Simulation summary

Crystal	Symmetry	System	Functional	Remark	Result	experimental value
titanium (Ti)	P6/mmm	(0001) slab, 14.9 Å thick film	PBEsol	-	specific surface energy 2.06 J m-2	Ti (P63/mmc): mean surface energy = 1.7 J/m²
In$_{3}$AlGa$_{2}$P$_{4}$As$_{2}$	Cm	-	PBEsol	doubtful	mean clamped-ion dielectric constant 11.67; orientationally averaged refractive index in the long-wavelength limit 3.416	-